Computed values

With MACE-MPA-0 (machine-learned potential), we obtain for the (11-20) surface of GaNiV in No. 187 (10.1 Å thick film) a surface energy of 1.81 J/m².

Calculations on a neutral Ru vacancy in Nb2RuIr9 in P4/mmm (48-atom cell) with r2SCAN yield a mean outward shift of the defect site's first shell of neighbours of 0.003 Å and a largest shift of a host atom of 0.071 Å.

With r2SCAN+rVV10, we obtain for an indium substitutional on germanium (In(Ge)) (site 2 of 2) in La₅Ge₂Sb in No. 69 (substitution level 1/8) a density of states within about 0.4 eV of the Fermi level of 1.023 states/eV per atom.

Calculations on InBa₂Se₄ in No. 11 with PET-OMAD-S (machine-learned potential) yield a formation energy of -1.35 eV per atom.